First-principles data

monoclinic HfO2 (P21/c), W on Hf's site next to a vacancy of Hf, charge -3, spin 1/2, about C1 symmetry, nucleus: O with 1 W at 1.85 Å and 1 Hf at 2.01 Å, 1.85 Å from the atom with the most spin by DD-PBE0 on HSE06 geometries -> isotropic ¹⁷O hyperfine constant A_iso 1.15 MHz, uniaxial hyperfine constant b of the oxygen-17 nucleus (A∥ = a + 2b) -12.9 MHz, integrated spin magnetization in the atom's Voronoi volume 0.083 electrons